First-principles data

HSE06 run on RbScS2 [R-3m] finished: calculated minimum vertical gap between the valence and conduction bands = 3.68 eV, calculated E_g (with SOC) = 2.77 eV